DFT results

Within PBE0-D3(BJ)//ωB97X-D3(BJ), the gas-phase dissociation BMe2(OH2) → BMe(OH2) + CH3 (remark: not checked against measurements; a ligand is only loosely held, with no true bond) is found to have a bond dissociation energy at 0 K of 3.45 eV. Within CCSD(T)//ωB97X-D3(BJ), the gas-phase dissociation HONO → NO2 + H (parent molecule: nitrous acid) (remark: not checked against measurements) is found to have a bond dissociation energy at 0 K of 3.34 eV. gas-phase GeH4 fragmenting into GeH3 and atomic hydrogen was studied in CCSD(T)//ωB97X-D3(BJ) (remark: not checked against measurements), where its bond dissociation energy at 0 K equals 3.61 eV. gas-phase CHF2OCH3 fragmenting into CH3OCF2 and atomic hydrogen (parent molecule: difluoromethyl methyl ether) was studied in CCSD(T)//ωB97X-D3(BJ) (remark: not checked against measurements), where its bond dissociation energy at 0 K equals 4.43 eV.